a-InGaZnO4 (cooling rate 3 K/ps), Ga atom (bonded to 4 O; 2.71 Å from the defect) at interstitial H (charge -1; as a hydroxyl; nearest metals Zn at 2.5 Å, Ga at 2.7 Å, Ga at 2.8 Å, Zn at 2.8 Å and In at 2.9 Å)
functional: LAK on r2SCAN geometries
remark: such values missed their lab check; a learned potential made the glass; metals trap two of the electrons, and in HSE06 such forms are almost never as stable as charge +1
⁷¹Ga quadrupole coupling constant (C_Q): 26.6 MHz

amorphous In-Ga-Zn oxide (In:Ga:Zn = 1:3:2), Ga atom (bonded to 5 O; 3.70 Å from the defect) at an O vacancy holding two H (charge 0; as two H on metals; the missing O was bonded to 1 Ga and 3 Zn; nearest metals Ga at 1.8 Å, Zn at 2.0 Å, Zn at 2.2 Å, Zn at 2.2 Å and Ga at 3.0 Å)
functional: r²SCAN
remark: such values missed their lab check; a learned potential made the glass
⁷¹Ga quadrupole coupling constant (C_Q): 30.9 MHz
quadrupole asymmetry parameter η: 0.15

amorphous Ga2O3 (a-Ga2O3), Ga atom (bonded to 4 O; 3.02 Å from the defect) at interstitial H (charge -1; as H on metal; nearest metals Ga at 1.5 Å, Ga at 2.9 Å, Ga at 2.9 Å, Ga at 3.0 Å and Ga at 3.0 Å)
functional: LAK on r2SCAN geometries
remark: such values missed their lab check; a learned potential made the glass; usually not the lowest form at this charge; includes a lasting rearrangement of the glass; the sign means little, as η is near 1
⁷¹Ga quadrupole coupling constant (C_Q): 8.6 MHz

amorphous oxide of Ga and Zn in the atomic ratio 1:1, Ga atom (bonded to 4 O; 3.57 Å from the defect) at interstitial H (charge -1; as H on metal; nearest metals Zn at 1.6 Å, Ga at 2.2 Å, Ga at 2.4 Å, Ga at 2.9 Å and Ga at 3.0 Å)
functional: HSE06 on r2SCAN geometries
remark: such values missed their lab check; a learned potential made the glass; usually not the lowest form at this charge; the sign means little, as η is near 1
⁷¹Ga quadrupole coupling constant (C_Q): 14.1 MHz

amorphous In-Ga-Zn-O (In:Ga:Zn = 2:1:1), Ga atom (with a share of the trapped electrons; neighbours O at 1.89, 1.93, 2.01 and 2.31 Å; nearest metal Zn at 2.73 Å; 1.78 Å from the defect) at an O vacancy (charge 0; the missing O was bonded to 1 In, 1 Ga and 2 Zn; nearest metals In at 1.5 Å, Ga at 1.8 Å, Zn at 1.8 Å, Zn at 2.8 Å and Ga at 3.7 Å)
functional: r²SCAN
remark: such values missed their lab check; a learned potential made the glass
⁷¹Ga quadrupole coupling constant (C_Q): 18.5 MHz
quadrupole asymmetry parameter η: 0.64

amorphous oxide of Ga and Zn in the atomic ratio 5:1, Ga atom (bonded to 4 O at 1.85 to 1.87 Å) (the higher in coupling of 2 such), sample 2, generated by quenching, no defect introduced
functional: r2SCAN with semicore states
remark: such values missed their lab check; a learned potential made the glass
⁷¹Ga quadrupole coupling constant (C_Q): 21.0 MHz

amorphous oxide of In and Ga in the atomic ratio 1:2, Ga atom (bonded to 4 O; 3.67 Å from the defect) at an O vacancy holding one H (charge -1; as H on metal; the missing O was bonded to 4 In; nearest metals In at 2.0 Å, In at 2.1 Å, In at 2.2 Å, In at 2.8 Å and Ga at 3.3 Å)
functional: HSE06 on r2SCAN geometries
remark: such values missed their lab check; a learned potential made the glass; metals trap two of the electrons, and in HSE06 such forms are almost never as stable as charge +1
⁷¹Ga quadrupole coupling constant (C_Q): 21.9 MHz

amorphous In-Ga-Zn oxide (In:Ga:Zn = 2:2:1), Ga atom (bonded to 4 O; 2.51 Å from the defect) at interstitial H (charge -1; as a hydroxyl; nearest metals Ga at 2.5 Å, In at 2.7 Å, Ga at 3.2 Å, In at 3.2 Å and Ga at 3.5 Å)
functional: HSE06 on r2SCAN geometries
remark: such values missed their lab check; a learned potential made the glass; it may ionize in a larger cell; metals trap two of the electrons, and in HSE06 such forms are almost never as stable as charge +1; includes a lasting rearrangement of the glass
⁷¹Ga quadrupole coupling constant (C_Q): 18.6 MHz

amorphous oxide of In and Ga in the atomic ratio 3:1, Ga atom (bonded to 4 O at 1.81 to 1.90 Å) (the lower in coupling of 2 such), sample 2, generated by quenching, no defect introduced
functional: LAK on r2SCAN geometries
remark: such values missed their lab check; a learned potential made the glass
⁷¹Ga quadrupole coupling constant (C_Q): -11.2 MHz

amorphous oxide of In and Ga in the atomic ratio 1:1, Ga atom (bonded to 4 O; 3.53 Å from the defect) at an O vacancy holding one H (charge +1; as H on metal; the missing O was bonded to 1 In and 2 Ga; nearest metals Ga at 1.8 Å, Ga at 2.2 Å, In at 2.5 Å, Ga at 2.8 Å and In at 3.6 Å)
functional: r²SCAN
remark: such values missed their lab check; a learned potential made the glass
⁷¹Ga quadrupole coupling constant (C_Q): 16.3 MHz
quadrupole asymmetry parameter η: 0.51

amorphous In-Ga-Zn-O (In:Ga:Zn = 1:1:2), Ga atom (bonded to 4 O; 2.87 Å from the defect) at interstitial H (charge -1; as H on metal; nearest metals Zn at 1.7 Å, In at 1.9 Å, Zn at 2.7 Å, Ga at 2.9 Å and Zn at 3.4 Å)
functional: HSE06 on r2SCAN geometries
remark: such values missed their lab check; a learned potential made the glass; usually not the lowest form at this charge; includes a lasting rearrangement of the glass
⁷¹Ga quadrupole coupling constant (C_Q): 14.7 MHz

amorphous In-Ga-Zn-O (In:Ga:Zn = 1:4:1), Ga atom (bonded to 4 O; 3.89 Å from the defect) at interstitial H (charge -1; as H on metal; nearest metals Ga at 1.6 Å, Ga at 1.7 Å, Ga at 2.9 Å, Ga at 3.1 Å and Ga at 3.2 Å)
functional: r²SCAN
remark: such values missed their lab check; a learned potential made the glass; usually not the lowest form at this charge
⁷¹Ga quadrupole coupling constant (C_Q): -17.4 MHz
quadrupole asymmetry parameter η: 0.69

amorphous In-Ga-Zn-O (In:Ga:Zn = 1:2:1), Ga atom (neighbours O at 1.81, 1.82 and 1.90 Å; H at 1.61 Å; nearest metal Zn at 2.77 Å; 1.61 Å from the defect) at an O vacancy holding one H (charge +1; as H on metal; the missing O was bonded to 1 In, 2 Ga and 1 Zn; nearest metals Ga at 1.8 Å, Ga at 2.1 Å, In at 2.2 Å, Zn at 2.4 Å and Zn at 3.6 Å)
functional: LAK on r2SCAN geometries
remark: such values missed their lab check; a learned potential made the glass
⁷¹Ga quadrupole coupling constant (C_Q): -24.5 MHz
quadrupole asymmetry parameter η: 0.77